Simulation summary

crystal & symmetry & theory & volume per atom [Å³/atom] \\
\hline
CoCu15 & P-6m2 & GGA-PBEsol & 11 \\
Pd2AuAgSn4 & P-3m1 & SCAN & 21 \\
Sn2C3Si3 & Amm2 & GGA-PBEsol & 15 \\
Mo6InSi & P4/mmm & PET-OMAD-S (machine-learned potential) & 15 \\